| Formula | Space group | Method | Remark | Highest optical phonon frequency at Γ [cm⁻¹] |
|---|---|---|---|---|
| PbSiGe2 | R3m, rhombohedral | PET-MAD-S 1.6 (machine-learned potential) | without LO-TO splitting | 369 |
| ordered Ga0.5Al0.5As0.5Sb0.5 | R3m, rhombohedral | PET-MAD-S 1.6 (machine-learned potential) | without LO-TO splitting | 329 |
| Mn2NiAg | P4/mmm, tetragonal | MACE-MPA-0 (machine-learned potential) | without LO-TO splitting | 218 |
| Li2TaNbO6 | R-3 | PBE | without LO-TO splitting | 868 |
| ordered InP0.6As0.4 | R3m, rhombohedral | PET-OMat-S (machine-learned potential) | without LO-TO splitting | 308 |
| PtNiGeSi | Pmc21, orthorhombic | MACE-MPA-0 (machine-learned potential) | without LO-TO splitting | 315 |
| ordered CdS0.4Se0.2Te0.4 | R3m, rhombohedral | Stillinger-Weber (force field) | without LO-TO splitting | 355 |
| TiSiC2 | R3m, rhombohedral | PET-MAD-S 1.6+D3(BJ) (machine-learned potential) | without LO-TO splitting | 799 |
| YAgIn | I4mm | PET-OMat-S (machine-learned potential) | without LO-TO splitting | 136 |
| HfZr2N3 | P21/m, monoclinic | MACE-MPA-0 (machine-learned potential) | without LO-TO splitting | 482 |
| ordered ZnS0.2Se0.6Te0.2 | Imm2, orthorhombic | PBEsol | without LO-TO splitting | 291 |
| InGa2Sb3 | Imm2, orthorhombic | PBEsol | without LO-TO splitting | 214 |